| compound | case | functional | remark | ⁶⁷Zn quadrupole coupling constant (C_Q) [MHz] |
|---|---|---|---|---|
| amorphous GaZnO_x (Ga/Zn = 1/5) | Zn atom (bonded to 3 O and 1 H; to 4 O without the defect; 1.84 Å from the defect) at an O vacancy with one H 2.4 Å away (charge -1; as H on metal; the missing O was bonded to 4 Zn; the metals nearest to the vacant site are Zn at 1.6 Å, Zn at 1.6 Å, Zn at 1.8 Å, Zn at 2.3 Å and Zn at 3.2 Å) | HSE06 on r²SCAN geometries | such values missed their lab check; a learned potential made the glass; the structure isn't a minimum in HSE06; it may ionize in a larger cell; metals trap two of the electrons, and in HSE06 such forms are almost never as stable as charge +1 | -17.6 |